First-principles data

compound & symmetry & method & shear elastic modulus [GPa] & elastic modulus [GPa] \\
\hline
Mg3Ru2 & P4132 & r2SCAN & 55 & 143 \\